Relaxed structures from a DFT study of interstitial O near the interface of amorphous HfO2 on amorphous InGaZn4O7

They can include metastable forms and reference structures, such as a clean host or a free molecule. Learned potentials proposed many of the starting structures, and made any amorphous part.

A periodic cell (Ga11Hf40In11O158Zn44, charge +2), relaxed in HSE06:
264
Lattice="11 0 0 0 11 0 0 0 26.5684" pbc="T T T"
O 4.373 8.551 0.15
O 10.968 7.093 0.528
O 2.944 6.444 0.646
In 1.549 2.449 0.851
O 9.729 9.457 0.879
O 6.739 8.905 0.984
Zn 0.184 10.748 1.04
Zn 7.35 7.058 1.119
O 6.18 5.492 1.293
O 1.313 4.415 1.444
Zn 5.918 1.733 1.488
Zn 2.857 8.325 1.479
O 1.853 9.914 1.56
O 5.159 10.931 1.55
In 7.999 10.407 1.658
O 10.909 1.548 1.995
Zn 4.442 5.994 1.98
Zn 3.321 0.01 2.208
Zn 10.197 7.883 2.186
O 7.855 1.364 2.3
O 2.662 1.831 2.488
O 5.43 3.186 2.621
Zn 5.523 9.105 2.585
Ga 9.335 2.316 2.743
O 8.918 4.076 2.666
Zn 6.941 4.331 2.691
O 8.457 7.2 2.776
O 4.219 7.757 2.894
Zn 1.489 5.128 3.195
O 3.469 5.378 3.61
O 0.141 6.479 3.647
O 7.052 9.911 3.622
Zn 1.004 1.815 3.722
In 3.758 3.188 3.754
O 10.261 9.137 3.931
O 4.01 10.527 4.049
In 9.071 5.658 4.108
Zn 5.793 0.21 4.43
O 1.743 3.5 4.433
Zn 8.24 8.627 4.439
O 9.992 1.85 4.486
O 7.121 4.847 4.611
Ga 3.61 6.998 4.63
O 2.193 8.323 4.611
Zn 10.159 10.915 4.729
Ga 0.41 7.919 4.78
O 1.289 0.277 5.118
O 5.032 2.049 5.059
Ga 2.741 9.998 5.197
Zn 6.389 3.341 5.484
O 8.299 7.152 5.669
O 5.061 7.365 5.705
O 10.075 4.933 5.847
Zn 1.074 4.653 5.909
Zn 9.591 3.035 6.083
Zn 6.54 6.12 6.056
O 8.925 10.413 6.132
O 2.409 6.072 6.255
O 6.027 10.837 6.418
O 0.095 7.912 6.59
Ga 1.198 1.32 6.671
O 7.792 2.407 6.741
Zn 5.375 8.964 6.743
Zn 4.688 1.299 6.795
O 0.478 2.966 6.937
O 5.384 4.501 6.883
O 3.295 9.47 6.915
Ga 7.707 0.5 6.955
In 9.483 6.531 7.305
O 2.869 1.11 7.421
Zn 10.195 9.55 7.368
Zn 3.733 5.292 7.479
Zn 2.014 7.667 7.55
O 0.149 0.264 7.761
O 7.66 5.511 7.985
In 6.608 3.656 8.411
O 6.36 8.344 8.365
O 5.256 2.03 8.525
Ga 2.672 10.452 8.494
Zn 0.661 3.878 8.725
O 10.694 5.565 8.729
O 7.728 0.264 8.769
O 9.392 8.395 8.772
O 2.628 4.157 8.885
O 3.515 6.902 8.852
O 1.494 9.066 8.896
Zn 3.335 2.365 9.206
Zn 4.642 8.375 9.448
Ga 0.276 0.92 9.485
Zn 5.785 0.528 9.599
In 6.734 6.476 9.563
O 4.221 10.267 9.607
In 7.711 9.353 9.821
O 2.079 0.781 9.853
O 10.752 2.596 9.869
O 5.362 4.924 10.022
In 10.905 8.943 10.271
Zn 8.276 1.362 10.437
O 7.368 3.129 10.399
In 3.322 5.517 10.429
Ga 10.261 5.925 10.443
O 10.163 10.887 10.463
O 8.414 6.143 10.852
O 6.076 8.003 10.857
O 4.04 2.159 11.068
O 0.486 7.139 11.089
O 6.926 10.991 11.112
Zn 5.571 3.379 11.353
In 3.378 0.054 11.525
O 8.933 8.91 11.534
Zn 8.408 4.288 11.606
O 10.398 4.577 11.717
Zn 10.77 2.654 11.826
O 1.65 9.865 11.954
O 2.27 4.676 12.054
O 3.708 6.954 12.088
Zn 2.051 7.997 12.09
O 9.079 1.631 12.286
Zn 9.405 10.645 12.314
Zn 2.715 2.742 12.421
Zn 8.254 7.389 12.482
Ga 5.16 8.026 12.529
O 4.73 9.815 12.591
Zn 0.562 5.575 12.986
Zn 6.39 10.825 12.97
O 0.987 1.882 13.135
O 5.13 4.113 13.134
O 3.67 1.031 13.479
O 8.152 4.138 13.545
O 6.514 7.148 13.455
Zn 3.484 5.242 13.569
Zn 1.048 10.876 13.576
O 6.453 1.698 13.689
Ga 8.188 2.292 13.799
O 9.536 6.69 13.789
O 1.338 7.282 13.75
Zn 6.456 5.161 13.982
O 10.196 10.063 14.012
Zn 10.635 8.178 14.302
O 2.962 3.342 14.377
O 7.155 9.739 14.444
O 0.012 4.377 14.61
Zn 4.055 10.406 14.638
Hf 4.79 2.349 14.658
O 4.478 8.377 14.751
Hf 1.169 2.865 15.047
O 2.106 10.026 15.012
O 9.081 1.442 15.122
Hf 9.261 5.296 15.236
Hf 2.557 7.904 15.313
O 3.076 5.955 15.388
Hf 6.544 7.939 15.524
O 7.277 5.972 15.599
Hf 8.761 10.354 15.554
O 0.67 0.949 15.806
O 4.792 0.8 16.009
O 5.168 3.914 15.974
O 0.543 8.219 16.11
O 8.559 8.361 16.113
O 8.255 3.799 16.195
O 0.026 1.927 16.647
O 7.6 0.47 16.823
O 2.096 3.476 16.819
O 9.801 5.986 17.01
O 5.297 6.579 16.973
Hf 1.265 10.222 17.038
Hf 3.536 4.913 17.076
O 2.875 8.799 17.128
O 5.889 9.111 17.057
Hf 8.851 2.144 17.173
O 10.065 10.252 17.241
Hf 6.654 4.768 17.323
Hf 10.202 7.874 17.571
Hf 5.786 0.073 17.672
O 1.824 0.739 18.147
O 7.247 2.931 18.221
O 10.308 3.526 18.192
Hf 4.436 7.986 18.17
O 2.992 6.365 18.419
Hf 1.086 2.542 18.474
O 4.953 4.375 18.474
O 0.627 9.085 18.71
O 7.667 5.862 18.751
O 8.746 8.466 18.903
O 4.52 9.959 18.917
O 9.191 1.35 19.103
O 0.119 6.563 19.115
O 5.141 1.583 19.174
Hf 9.534 5.105 19.23
O 2.356 3.937 19.308
O 7.147 10.949 19.289
Hf 9.111 10.398 19.477
O 5.549 7.433 19.826
Hf 7.21 1.96 20.042
Hf 4.274 3.404 20.087
Hf 1.756 5.768 20.129
Hf 7.579 7.601 20.293
O 0.637 2.091 20.449
O 8.628 3.643 20.438
Hf 4.401 0.079 20.552
Hf 1.149 9.08 20.602
O 2.396 10.596 20.674
O 10.906 4.724 20.803
O 2.602 7.633 20.807
O 10.604 10.412 20.945
O 8.896 6.369 21.005
O 3.434 1.862 21.126
O 6.03 3.393 21.071
O 3.619 5.1 21.236
O 8.248 9.511 21.245
O 6.068 0.625 21.547
Hf 10.108 2.84 21.538
O 8.492 1.475 21.685
Hf 4.657 7.347 21.679
O 4.682 9.445 21.825
Hf 1.69 1.067 21.889
O 10.951 7.939 21.996
O 6.65 7.964 22.177
O 1.385 5.858 22.353
O 5.784 5.826 22.628
Hf 10.139 5.945 22.554
Hf 6.509 10.055 22.713
O 8 2.299 22.763
Hf 9.868 9.768 22.827
O 10.905 1.245 22.94
O 1.74 3.121 22.901
Hf 6.517 4.042 22.929
O 1.461 9.688 22.886
Hf 2.925 4.621 23.146
O 10.308 3.951 23.213
O 3.587 7.207 23.374
Hf 1.56 7.661 23.397
O 8.239 5.398 23.502
O 4.622 3.454 23.604
O 2.591 0.869 23.714
O 8.915 8.091 23.683
O 8.266 10.726 23.651
Hf 7.09 7.06 24.093
O 5.756 0.547 24.302
O 0.01 6.722 24.471
O 6.035 8.849 24.516
Hf 0.47 2.485 24.553
O 10.755 9.657 24.725
Hf 7.777 1.329 24.798
Hf 4.118 1.828 24.885
O 7.166 3.404 24.851
Zn 9.091 4.079 24.904
O 2.473 5.607 24.863
Hf 1.851 10.417 24.912
O 9.543 2.05 25.198
O 5.602 6.056 25.237
O 2.201 8.425 25.18
O 2.385 2.862 25.54
Hf 3.908 7.11 25.477
Hf 9.872 8.075 25.645
O 10.939 4.122 25.728
O 3.651 10.995 25.802
O 8.178 7.043 25.896
O 0.851 0.842 25.997
Hf 5.533 10.104 26.139
Zn 5.917 4.347 26.235
O 7.297 0.26 26.4
O 5.149 2.562 26.41
Hf 1.101 5.605 26.412

A periodic cell (Ga11Hf40In11O158Zn44, charge +1, net moment 1 μB), relaxed in HSE06:
264
Lattice="11 0 0 0 11 0 0 0 26.5684" pbc="T T T"
O 4.409 8.592 0.13
O 10.958 7.098 0.562
O 2.951 6.474 0.661
In 1.516 2.505 0.838
O 6.775 8.95 0.937
O 9.735 9.48 0.9
Zn 7.344 7.085 1.117
Zn 0.178 10.781 1.052
O 6.175 5.518 1.292
Zn 5.907 1.789 1.448
O 1.339 4.461 1.466
Zn 2.883 8.366 1.458
O 1.885 9.961 1.478
O 5.185 10.972 1.503
In 7.998 10.488 1.575
O 10.894 1.582 2.004
Zn 4.44 6.011 1.982
Zn 3.341 0.062 2.161
O 7.841 1.428 2.239
Zn 10.18 7.911 2.205
O 2.649 1.864 2.47
Zn 5.55 9.146 2.528
O 5.411 3.224 2.606
Ga 9.321 2.352 2.743
O 8.907 4.112 2.68
Zn 6.929 4.362 2.698
O 8.436 7.228 2.786
O 4.247 7.797 2.876
Zn 1.486 5.167 3.214
O 3.468 5.418 3.62
O 7.063 9.963 3.583
Zn 0.998 1.844 3.714
In 3.745 3.211 3.746
O 0.127 6.5 3.662
O 10.27 9.161 3.931
O 3.999 10.563 4.01
In 9.051 5.691 4.125
Zn 5.787 0.225 4.413
O 1.737 3.526 4.435
Zn 8.224 8.666 4.429
O 9.966 1.871 4.485
O 7.099 4.873 4.621
Ga 3.631 7.047 4.605
O 2.198 8.347 4.595
Zn 10.147 10.938 4.727
Ga 0.412 7.941 4.785
O 5.02 2.071 5.047
O 1.286 0.306 5.101
Ga 2.744 10.03 5.175
Zn 6.372 3.364 5.494
O 8.287 7.187 5.668
O 5.06 7.391 5.706
Zn 1.053 4.677 5.917
O 10.051 4.954 5.857
Zn 9.572 3.055 6.088
Zn 6.53 6.141 6.079
O 8.909 10.424 6.121
O 2.38 6.085 6.278
O 6.016 10.857 6.399
O 0.083 7.929 6.585
Ga 1.19 1.343 6.659
O 7.775 2.423 6.737
Zn 4.674 1.317 6.784
Zn 5.362 8.988 6.758
Ga 7.694 0.516 6.946
O 0.464 2.986 6.927
O 5.356 4.51 6.891
O 3.305 9.512 6.89
In 9.465 6.562 7.317
O 2.855 1.133 7.415
Zn 10.188 9.566 7.367
Zn 3.706 5.298 7.495
Zn 1.991 7.654 7.562
O 0.128 0.288 7.732
O 7.628 5.532 7.976
In 6.571 3.67 8.426
O 6.344 8.357 8.371
O 5.235 2.032 8.521
Ga 2.665 10.464 8.478
Zn 0.642 3.893 8.724
O 10.677 5.579 8.732
O 7.71 0.27 8.756
O 9.391 8.4 8.76
O 2.609 4.161 8.903
O 3.501 6.902 8.862
O 1.477 9.082 8.853
Zn 3.313 2.367 9.226
Ga 0.256 0.927 9.464
Zn 4.629 8.37 9.47
Zn 5.75 0.531 9.603
In 6.723 6.476 9.58
O 4.196 10.261 9.608
O 2.056 0.775 9.841
O 10.719 2.6 9.838
In 7.71 9.356 9.812
O 5.347 4.919 10.033
In 10.93 8.95 10.276
Zn 8.244 1.364 10.411
O 7.344 3.135 10.397
O 10.141 10.875 10.417
In 3.307 5.519 10.454
Ga 10.264 5.939 10.456
O 8.412 6.144 10.851
O 6.066 7.993 10.863
O 4.028 2.133 11.072
O 0.501 7.144 11.076
O 6.896 10.979 11.092
Zn 5.547 3.361 11.372
In 3.345 0.02 11.537
O 8.925 8.901 11.515
Zn 8.402 4.293 11.6
O 10.394 4.577 11.708
Zn 10.761 2.651 11.8
O 1.601 9.841 11.935
O 2.278 4.641 12.076
O 3.691 6.947 12.074
O 9.056 1.62 12.231
Zn 2.034 7.983 12.152
Zn 9.425 10.644 12.279
Zn 2.696 2.694 12.453
Zn 8.251 7.395 12.495
Ga 5.156 7.978 12.546
O 4.705 9.761 12.598
Zn 6.363 10.796 12.949
Zn 0.585 5.472 13.03
O 0.969 1.886 13.071
O 5.112 4.072 13.16
O 6.517 7.094 13.449
O 3.678 0.971 13.473
O 8.133 4.12 13.532
Zn 3.457 5.143 13.622
Zn 1.053 10.876 13.621
O 6.433 1.666 13.676
Ga 8.165 2.27 13.749
O 9.515 6.673 13.809
O 1.347 7.183 13.781
Zn 6.439 5.125 14.003
O 10.181 10.002 13.959
Zn 10.668 8.139 14.28
O 2.936 3.25 14.427
O 7.121 9.682 14.399
O 10.966 4.319 14.614
Zn 4.088 10.333 14.63
Hf 4.764 2.296 14.682
O 4.508 8.282 14.787
O 2.192 9.813 14.89
O 9.121 1.429 15.03
Hf 1.101 2.75 15.116
Hf 9.252 5.268 15.232
O 3.096 5.872 15.411
Hf 2.562 7.829 15.366
O 0.986 0.741 15.526
Hf 6.521 7.895 15.537
Hf 8.741 10.348 15.467
O 7.255 5.928 15.623
O 4.788 0.751 16.028
O 5.169 3.856 16.013
O 0.56 8.171 16.118
O 8.543 8.343 16.086
O 8.206 3.759 16.183
O 7.577 0.523 16.685
O 10.891 2.108 16.696
O 2.058 3.435 16.858
O 9.774 5.982 17.016
O 5.314 6.562 17.015
Hf 1.232 10.245 16.953
Hf 8.847 2.135 17.089
Hf 3.505 4.839 17.105
O 5.907 9.112 17.067
O 10.064 10.228 17.058
O 2.847 8.797 17.183
Hf 6.643 4.716 17.367
Hf 10.135 7.893 17.497
Hf 5.843 0.092 17.691
O 1.748 0.704 18.151
Hf 4.441 7.977 18.172
O 7.335 2.875 18.33
O 10.221 3.596 18.345
O 2.987 6.331 18.413
Hf 0.966 2.498 18.479
O 4.94 4.31 18.495
O 0.409 9.18 18.732
O 7.627 5.862 18.786
O 8.691 8.438 18.872
O 9.794 1.193 18.959
O 4.606 9.95 18.952
O 7.357 0.103 19.147
O 5.14 1.56 19.222
O 0.139 6.604 19.164
O 2.306 3.915 19.314
Hf 9.513 5.169 19.292
Hf 9.188 10.288 19.524
O 5.524 7.421 19.838
Hf 4.188 3.351 20.092
Hf 1.755 5.744 20.139
Hf 7.149 2.027 20.241
O 9.205 1.331 20.268
Hf 7.552 7.576 20.283
O 0.644 2.166 20.523
O 8.545 3.754 20.53
Hf 4.38 0.041 20.576
Hf 1.137 9.001 20.551
O 2.381 10.524 20.668
O 2.631 7.61 20.787
O 10.866 4.747 20.883
O 8.902 6.425 21.047
O 10.694 10.363 21.033
O 5.908 3.424 21.095
O 3.406 1.792 21.175
O 3.603 5.087 21.242
O 8.266 9.476 21.21
O 6.164 0.56 21.46
Hf 10.023 2.893 21.595
Hf 4.662 7.308 21.692
O 4.695 9.443 21.848
Hf 1.605 1.008 21.856
O 10.976 7.924 22.03
O 6.656 7.957 22.175
O 1.411 5.871 22.377
O 7.95 2.403 22.548
O 5.806 5.825 22.635
Hf 10.157 5.957 22.582
Hf 6.545 10.014 22.698
O 10.828 1.264 22.915
O 1.745 3.148 22.909
Hf 6.613 4.012 22.931
Hf 9.939 9.747 22.878
O 1.459 9.681 22.963
Hf 2.946 4.611 23.163
O 10.325 3.975 23.288
O 3.615 7.267 23.403
Hf 1.584 7.657 23.436
O 8.265 5.417 23.519
O 8.311 10.791 23.495
O 4.648 3.453 23.607
O 8.921 8.117 23.717
O 2.434 0.928 23.762
Hf 7.094 7.045 24.091
O 5.754 0.566 24.221
Hf 0.504 2.476 24.525
O 0.014 6.726 24.514
O 6.104 8.879 24.505
Hf 7.797 1.401 24.619
Hf 4.095 1.854 24.849
O 10.737 9.687 24.79
O 7.176 3.453 24.902
O 2.479 5.638 24.866
Zn 9.121 4.087 24.959
Hf 1.841 10.419 24.974
O 9.546 2.063 25.14
O 5.607 6.089 25.249
O 2.178 8.413 25.237
O 2.404 2.898 25.542
Hf 3.916 7.132 25.497
Hf 9.865 8.077 25.68
O 3.677 10.997 25.744
O 10.979 4.088 25.791
O 8.187 7.022 25.908
O 0.845 0.875 26.033
Hf 5.573 10.153 26.077
Zn 5.912 4.361 26.228
O 7.337 0.305 26.268
O 5.111 2.579 26.385
Hf 1.107 5.63 26.415

A periodic cell (Ga11Hf40In11O158Zn44, charge +1, net moment 1 μB), relaxed in HSE06:
264
Lattice="11 0 0 0 11 0 0 0 26.5684" pbc="T T T"
O 4.448 8.629 0.112
O 3.016 6.479 0.582
O 0.058 7.185 0.66
In 1.411 2.587 0.892
O 6.805 8.934 0.932
O 9.742 9.519 0.953
Zn 0.114 10.873 1.036
O 1.924 10.066 1.085
Zn 7.395 7.083 1.153
O 6.172 5.567 1.293
Zn 2.864 8.394 1.336
Zn 5.953 1.787 1.457
O 1.274 4.549 1.456
O 5.22 10.975 1.533
In 7.986 10.461 1.666
Zn 4.405 6.017 1.944
O 10.827 1.604 2.037
Zn 3.339 0.103 2.07
O 7.801 1.408 2.329
Zn 10.19 7.897 2.268
O 2.586 1.857 2.471
O 5.303 3.276 2.456
Zn 5.529 9.11 2.496
O 8.845 4.105 2.705
Zn 6.859 4.365 2.706
Ga 9.268 2.356 2.824
O 8.438 7.234 2.821
O 4.166 7.825 2.821
Zn 1.458 5.189 3.22
O 3.449 5.428 3.598
O 7.023 9.912 3.599
Zn 0.969 1.846 3.745
In 3.715 3.215 3.716
O 0.088 6.478 3.717
O 3.923 10.58 3.949
O 10.266 9.155 3.96
In 9.003 5.682 4.157
Zn 5.729 0.198 4.372
O 1.712 3.538 4.422
O 9.947 1.859 4.53
Zn 8.21 8.687 4.523
O 7.034 4.868 4.61
Ga 3.604 7.066 4.563
O 2.162 8.349 4.571
Ga 0.391 7.919 4.825
Zn 10.143 10.924 4.777
O 5.006 2.078 4.991
O 1.255 0.299 5.098
Ga 2.718 10.027 5.159
Zn 6.356 3.352 5.522
O 8.244 7.161 5.701
O 5.033 7.402 5.656
Zn 1.01 4.672 5.916
O 10.003 4.933 5.881
Zn 9.546 3.037 6.139
Zn 6.48 6.137 6.088
O 8.86 10.364 6.115
O 2.337 6.073 6.274
O 5.978 10.843 6.354
O 0.05 7.902 6.611
Ga 1.169 1.331 6.664
Zn 4.651 1.308 6.74
O 7.747 2.392 6.731
Zn 5.331 8.973 6.758
Ga 7.651 0.48 6.943
O 0.448 2.975 6.921
O 5.346 4.512 6.889
O 3.285 9.508 6.864
O 2.84 1.115 7.396
In 9.431 6.538 7.353
Zn 10.16 9.539 7.4
Zn 3.671 5.268 7.468
Zn 1.939 7.603 7.59
O 0.081 0.275 7.706
O 7.619 5.494 8.012
O 6.322 8.319 8.35
In 6.553 3.649 8.441
O 5.231 2.005 8.473
Ga 2.645 10.431 8.461
O 7.673 0.23 8.746
Zn 0.634 3.866 8.726
O 10.678 5.558 8.746
O 3.466 6.87 8.847
O 9.369 8.36 8.771
O 1.434 9.066 8.836
O 2.602 4.113 8.861
Zn 3.31 2.325 9.193
Ga 0.223 0.891 9.449
Zn 4.615 8.327 9.454
Zn 5.715 0.521 9.609
In 6.732 6.435 9.627
O 4.173 10.222 9.583
O 2.026 0.74 9.818
O 10.665 2.565 9.795
In 7.68 9.318 9.809
O 5.342 4.87 10.023
In 10.925 8.916 10.319
O 7.348 3.092 10.404
In 3.292 5.478 10.424
O 10.098 10.845 10.395
Zn 8.227 1.322 10.451
Ga 10.256 5.892 10.475
O 6.027 7.958 10.848
O 8.41 6.094 10.898
O 4.079 2.03 11.012
O 0.472 7.104 11.115
O 6.875 10.95 11.083
Zn 5.553 3.314 11.359
O 8.903 8.838 11.502
In 3.31 10.936 11.516
Zn 10.712 2.605 11.749
Zn 8.389 4.24 11.65
O 10.39 4.53 11.726
O 1.581 9.754 11.922
O 2.286 4.551 11.99
O 3.683 6.866 12.08
Zn 2.019 7.9 12.217
O 9.049 1.563 12.321
Zn 2.718 2.65 12.327
Zn 9.385 10.588 12.253
Zn 8.308 7.355 12.58
Ga 5.141 7.911 12.559
O 4.69 9.695 12.576
O 0.999 1.771 12.886
Zn 6.347 10.751 12.937
O 5.113 3.977 13.152
Zn 0.36 5.511 13.15
O 3.687 0.888 13.432
O 6.52 7.008 13.416
Zn 3.42 5.104 13.53
O 8.135 4.065 13.563
Zn 1.034 10.777 13.666
O 6.511 1.584 13.766
O 1.354 7.101 13.841
Ga 8.239 2.246 13.905
O 9.551 6.596 13.931
O 10.178 9.928 13.888
Zn 6.46 5.061 13.956
O 2.895 3.162 14.339
O 7.165 9.558 14.266
Zn 10.71 8.09 14.434
Hf 4.758 2.217 14.609
O 10.851 4.218 14.635
Zn 4.025 10.216 14.584
Hf 1.047 2.619 14.845
O 4.484 8.192 14.753
O 2.151 9.657 14.9
O 9.324 1.543 15.224
Hf 9.232 5.189 15.442
O 3.111 5.719 15.352
Hf 8.739 10.29 15.378
O 0.957 0.807 15.53
Hf 2.566 7.672 15.495
Hf 6.503 7.856 15.506
O 7.242 5.895 15.593
O 4.708 0.69 16
O 5.056 3.731 16.003
O 8.459 8.344 16.127
O 8.04 3.701 16.241
O 0.639 7.952 16.243
O 7.459 0.483 16.425
O 1.731 3.289 16.666
O 10.226 9.991 16.65
Hf 1.289 10.294 16.863
Hf 3.342 4.537 16.981
O 5.388 6.616 17.007
O 5.855 9.123 16.984
O 9.763 6.044 17.166
O 2.895 8.83 17.227
Hf 8.683 2.005 17.282
Hf 6.522 4.811 17.334
Hf 5.823 0.077 17.566
Hf 10.114 8.018 17.558
O 10.156 3.493 17.911
O 1.949 0.771 17.995
O 2.934 6.221 18.064
Hf 4.459 7.967 18.195
O 10.198 1.073 18.319
Hf 0.895 2.39 18.333
O 4.85 4.261 18.427
O 7.563 3.229 18.594
O 7.57 5.889 18.724
O 0.265 9.608 18.731
O 7.643 0.584 18.82
O 8.711 8.79 18.922
O 4.773 9.922 18.946
O 2.318 3.791 19.013
O 5.186 1.53 19.177
O 0.529 7.218 19.245
Hf 9.154 4.728 19.25
Hf 9.447 10.643 19.583
Hf 1.901 5.768 19.817
O 5.681 7.531 19.823
Hf 4.147 3.234 20.019
Hf 7.187 2.033 20.338
O 0.021 4.967 20.33
Hf 7.68 7.726 20.282
O 1.022 1.845 20.449
O 2.938 7.612 20.39
Hf 1.121 8.811 20.352
Hf 4.455 0.008 20.533
O 10.953 2.578 20.572
O 2.508 10.29 20.595
O 9.007 6.39 20.74
O 8.947 1.099 20.913
O 8.611 3.659 20.907
O 3.413 4.899 21.002
O 5.844 3.464 21.061
O 10.944 10.383 21.133
O 3.419 1.639 21.24
O 6.282 0.453 21.34
O 8.404 9.507 21.353
Hf 4.686 7.551 21.626
Hf 1.774 0.535 22.023
O 4.785 9.553 21.96
Hf 10.398 5.804 22.081
O 10.951 8.015 22.119
O 1.46 6.045 22.235
O 6.736 7.927 22.199
Hf 9.451 2.366 22.396
O 5.346 5.801 22.463
Hf 6.703 10.056 22.743
O 7.457 2.405 22.787
Hf 6.515 4.238 22.895
Hf 9.925 9.888 22.922
O 0.045 1.148 22.971
Hf 3.194 4.899 23.031
O 1.998 3.398 23.145
O 10.434 4.046 23.077
O 1.739 9.741 23.123
O 8.157 5.587 23.257
O 3.525 7.371 23.309
O 8.375 0.069 23.533
Hf 1.483 7.712 23.552
O 4.73 3.564 23.718
O 2.442 1.017 23.915
O 8.827 8.439 23.946
O 5.812 0.545 24.22
Hf 7.245 7.155 24.192
Hf 0.762 2.566 24.468
O 6.079 8.892 24.511
O 9.489 2.245 24.586
O 0.014 6.758 24.667
Hf 7.534 1.622 24.819
Zn 9.272 4.321 24.829
O 2.506 5.749 24.798
O 10.879 9.669 24.802
Hf 4.108 1.959 24.865
O 7.375 3.77 24.967
O 5.661 6.136 25.149
Hf 1.924 10.448 25.224
O 2.209 8.417 25.345
Hf 3.975 7.208 25.408
O 0.079 4.088 25.721
O 3.785 0.095 25.804
O 2.581 2.909 25.769
Hf 9.924 8.15 25.766
O 0.781 1.005 26.035
O 8.302 6.946 25.964
Hf 5.631 10.179 26.083
O 5.578 2.455 26.187
Zn 6.069 4.458 26.234
O 7.421 0.297 26.333
Hf 1.151 5.724 26.371
